DFT results

crystal, symmetry, case, theory, remark, result
(10-10) MgZn2-type Zn2Ti surface, -, 4.3-Å-thick slab, r2SCAN, doubtful, surface energy 1.71 J/m2
PdPt5, P4/mmm, -, GAM, -, density of states within about 0.2 eV of the Fermi level 1.977 states/eV per atom
lithium tetracyanoborate, P-43m, "silicon-on-boron substitution (Si_B), 1 out of 4", SevenNet-0+D3(BJ) (machine-learned potential), -, substitution energy 1.27 eV
ordered Mg0.75Zn0.25La, P4/mmm, -, r2SCAN+SOC, -, density of states within about 0.4 eV of the Fermi level 0.959 states/eV per atom
(10-10) Sn2TaTi3 surface, P-3m1, 4.0-Å-thick slab, HSE06, -, density of states within about 0.2 eV of the Fermi level 1.173 states/eV per atom
Sc3ZrGe2C2, P3m1, "Hf substituting for Sc (site 1 of 3), 1 in 12", SOGGA11, -, density of states within about 0.4 eV of the Fermi level 0.272 states/eV per atom
Cd3BeTe4, I-42m, "gold-on-cadmium substitution (Au_Cd) (site 1 of 2), 1 out of 15", PBEsol+D3(BJ), doubtful, net spin moment of the cell 0.016 μB; largest spin moment on one atom 0.002 μB
TaLaBa2O6, R-3, "hafnium-on-barium substitution (Hf_Ba), 1 out of 8", RS-DDH, -, calculated widest gap near the Fermi level 4.085 eV; calculated gap between filled and empty levels 1.628 eV
GeSi2C2Sn, Pmm2, -, SOGGA, -, density of states within about 0.4 eV of the Fermi level 0.166 states/eV per atom
In5Y4Se3, C2/m, -, r2SCAN, -, calculated band gap 0.00 eV
B2 ScPt, Pm-3m, "(110) surface, 6.9 Å film", PBEsol, -, surface energy 1.33 J/m2
Ba4GeTeIBr, P2/m, -, r2SCAN, -, formation energy -1.72 eV/atom
(110) Sn2CaS3 surface, I4/mmm, 8.6-Å-thick slab, PBEsol, -, ionization energy 3.86 eV
HfPt4S4Se6, C2/m, "sheet, 1 layer", optB88-vdW, -, electron affinity 4.58 eV
NaK3OBr2, I4mm, -, rSCAN, -, mean electron effective mass 0.41 m_e
Co6Ga4SnGe3, C2, -, PET-OMat-S (machine-learned potential), -, volume 13.9 Å³/atom
(010) ZrLa2MgO6 surface, P21/c, 11.5-Å-thick slab, r2SCAN+D3(BJ), -, ionization energy 5.78 eV
ordered Hg0.5Zn0.5S, Pna21, -, r2SCAN, -, volume 22.5 Å³/atom
NaBe4As3, R-3m, "neutral As vacancy (4-fold site), 32-atom cell, from the pure elements", PBEsol, -, formation energy 3.03 eV
GaInAsSb, P3m1, "cadmium-on-indium substitution (Cd_In), 1 out of 9", HSE06, doubtful: it includes the strain energy of another functional's geometry, substitution energy 0.81 eV
RhCo5Pt2, I4/mmm, "neutral Pt vacancy, 32-atom cell, from the pure elements", GAM, doubtful: it includes the strain energy of another functional's geometry, formation energy 2.62 eV
(100) RhIrW2 surface, I4/mmm, 5.8-Å-thick slab, HSEsol, -, work function 4.73 eV
(100) AgAuPdY surface, I-4m2, 4.2-Å-thick slab, HSE06, -, work function 3.93 eV
GaZr2Hf2Si, C2, -, HSE06, -, formation energy -0.66 eV/atom